When MoCu2 in I4/mmm, #139 is calculated with HISS+SOC, the density of states within about 0.2 eV of the Fermi level is 0.475 states/eV per atom and the mean Fermi velocity is 6.002 10⁵ m/s.